We ran r²SCAN+U on U2ThK3O9 (space group #156) and found that its K 3p orbital occupancy per atom is 6.0, its centre of gravity of the occupied K 3p states with respect to the top of the valence band is -13.15 eV, its Th 6d orbital occupancy per atom is 1.4, its centre of gravity of the occupied Th 6d states with respect to the top of the valence band is -3.51 eV, its Th 5f orbital occupancy per atom is 0.7 and its centre of gravity of the occupied Th 5f states with respect to the top of the valence band is -2.44 eV. We ran r2SCAN on Rh5CrTi6 (space group #65) and found that its Ti 3d orbital occupancy per atom is 2.8, its occupied Ti 3d band center relative to the Fermi level is -2.73 eV, its Cr 3d orbital occupancy per atom is 5.4, its occupied Cr 3d band center relative to the Fermi level is -1.55 eV, its Rh 4d orbital occupancy per atom is 8.3 and its occupied Rh 4d band center relative to the Fermi level is -3.76 eV. We ran r²SCAN+rVV10 on In5TlS6 (space group #11) and found that its S 3p orbital occupancy per atom is 4.6 and its centre of gravity of the occupied S 3p states with respect to the top of the valence band is -2.85 eV. We ran r2SCAN on CrFeRuSi (space group F-43m) and found that its Si 3p orbital occupancy per atom is 2.9 and its centre of gravity of the occupied Si 3p states with respect to the top of the valence band is -4.66 eV. When C11H7ClO3 (space group #2) is calculated with r²SCAN+rVV10, the Cl 3p orbital occupancy per atom is 5.0 and the centre of gravity of the occupied Cl 3p states with respect to the top of the valence band is -3.49 eV. When ZnV2O2F8 (space group P-1) is calculated with r²SCAN+rVV10, the F 2p orbital occupancy per atom is 5.6 and the centre of gravity of the occupied F 2p states with respect to the top of the valence band is -2.25 eV. When C12H8N4O (space group Fdd2) is calculated with r²SCAN+rVV10, the N 2p orbital occupancy per atom is 3.4 and the centre of gravity of the occupied N 2p states with respect to the top of the valence band is -3.19 eV. When IrGa2BiO8 (space group #65) is calculated with r2SCAN, the Ga 4p orbital occupancy per atom is 0.7, the centre of gravity of the occupied Ga 4p states with respect to the top of the valence band is -4.55 eV, the Ir 5d orbital occupancy per atom is 6.3, the centre of gravity of the occupied Ir 5d states with respect to the top of the valence band is -4.20 eV, the O 2p orbital occupancy per atom is 4.9 and the centre of gravity of the occupied O 2p states with respect to the top of the valence band is -3.45 eV. We ran r2SCAN on Ag3Au4Sn (space group I4/mmm) and found that its Sn 5p orbital occupancy per atom is 2.9 and its occupied Sn 5p band center relative to the Fermi level is -4.14 eV. We ran r²SCAN+rVV10 on La4Te3 (space group #220) and found that its Te 5p orbital occupancy per atom is 4.2 and its occupied Te 5p band center relative to the Fermi level is -4.08 eV. When Dion–Jacobson Nb2BiRbO7 is calculated with r2SCAN, the Nb 4d orbital occupancy per atom is 2.6, the centre of gravity of the occupied Nb 4d states with respect to the top of the valence band is -3.42 eV, the O 2p orbital occupancy per atom is 4.9 and the centre of gravity of the occupied O 2p states with respect to the top of the valence band is -2.16 eV. We ran r2SCAN on AuPt4Y2Si3 (space group #115) and found that its Si 3p orbital occupancy per atom is 2.9 and its occupied Si 3p band center relative to the Fermi level is -4.28 eV. When Zr4PSe5 (space group #12) is calculated with r2SCAN, the Zr 4d orbital occupancy per atom is 2.9, the P 3p orbital occupancy per atom is 3.8, the occupied P 3p band center relative to the Fermi level is -4.39 eV, the Se 4p orbital occupancy per atom is 4.5 and the occupied Se 4p band center relative to the Fermi level is -3.35 eV. We ran r2SCAN on GaAgCa (space group #187) and found that its Ag 4d orbital occupancy per atom is 9.8, its occupied Ag 4d band center relative to the Fermi level is -5.02 eV, its Ga 4s orbital occupancy per atom is 1.6, its occupied Ga 4s band center relative to the Fermi level is -6.02 eV, its Ga 4p orbital occupancy per atom is 2.9 and its occupied Ga 4p band center relative to the Fermi level is -1.69 eV. When UAsP (space group P4/nmm) is calculated with r2SCAN, the U 6d orbital occupancy per atom is 2.8, the U 5f orbital occupancy per atom is 2.9, the occupied U 5f band center relative to the Fermi level is -0.90 eV, the As 4s orbital occupancy per atom is 1.6, the occupied As 4s band center relative to the Fermi level is -10.81 eV and the As 4p orbital occupancy per atom is 3.2. We ran r2SCAN on In2Cu4MnTi (space group #123) and found that its In 5s orbital occupancy per atom is 1.3, its occupied In 5s band center relative to the Fermi level is -6.78 eV, its In 5p orbital occupancy per atom is 3.0 and its occupied In 5p band center relative to the Fermi level is -3.45 eV.